Mg2PBr (P-6m2), +4.5% shear strain between [1-100] and [11-20]
functional: PBEsol
mean nearest-neighbor separation: 2.632 Å
shortest Mg–neighbor distance in the first coordination shell: 2.623 Å
first-shell Mg bond distance (max.): 2.673 Å

hafnium ruthenium nitride HfRuN (Pm, no. 6), in the unit cell of HfZrN
functional: r²SCAN
mean nearest-neighbor separation: 2.172 Å
mean bond length between the Ru site and its 3 nearest neighbours: 2.224 Å

WVS2Te2, 2D slab, isotropic in-plane strain of +3%
functional: PBE
mean nearest-neighbor separation: 2.513 Å
thickness d from the bottommost to the topmost atom: 3.215 Å
shortest W–neighbor distance in the first coordination shell: 2.413 Å
first-shell W bond distance (max.): 2.436 Å

lithium scandium telluride LiScTe4 (P21/c, no. 14), +1.5% shear deformation between [010] and [001]
functional: PBEsol
mean nearest-neighbor separation: 2.818 Å
shortest Li–neighbor distance in the first coordination shell: 2.865 Å
first-shell Li bond distance (max.): 2.950 Å

TiVCSn (P3m1, no. 156), in the unit cell of GaVCSn
functional: PBE
mean nearest-neighbor separation: 2.111 Å
mean bond length between the Ti site and its 3 nearest neighbours: 1.986 Å

InS, sheet, +3% uniaxial strain along a shortest lattice vector
functional: PBEsol
mean nearest-neighbor separation: 2.516 Å
thickness d from the bottommost to the topmost atom: 5.113 Å
shortest S–neighbor distance in the first coordination shell: 2.516 Å
first-shell S bond distance (max.): 2.533 Å
in-plane transverse strain: -0.936 %

ordered HgS0.25Se0.25Te0.5 (R3m, no. 160), in the unit cell of Cd4SSeTe2
functional: PBEsol
mean nearest-neighbor separation: 2.657 Å
mean bond length between the Hg site and its 4 nearest neighbours: 2.702 Å

ordered GeS0.25Se0.75 (Pm, no. 6), under biaxial strain of +2% in the (001) plane, other dimensions fixed
functional: rev-vdW-DF2
mean nearest-neighbor separation: 2.540 Å
shortest S–neighbor distance in the first coordination shell: 2.429 Å
first-shell S bond distance (max.): 2.526 Å

CrPdOSe (Cm), +2.25% shear strain between [010] and [100]
functional: LDA
mean nearest-neighbor separation: 2.057 Å
shortest Se–neighbor distance in the first coordination shell: 2.335 Å
first-shell Se bond distance (max.): 2.425 Å

NaI (Fm-3m), +1% biaxial strain in the (111) plane, other dimensions held
functional: PBEsol
mean nearest-neighbor separation: 3.224 Å
shortest I–neighbor distance in the first coordination shell: 3.224 Å
first-shell I bond distance (max.): 3.224 Å

aluminum nickel nitride Al3NiN (Pm-3m, no. 221), in the unit cell of Fe3NiN
functional: PBEsol
mean nearest-neighbor separation: 2.009 Å
mean bond length between the Al site and its 2 nearest neighbours: 1.856 Å

iron sulfide FeS2 (Pnnm, no. 58), in the unit cell of FeSe2
functional: r²SCAN
remark: doubtful
mean nearest-neighbor separation: 2.364 Å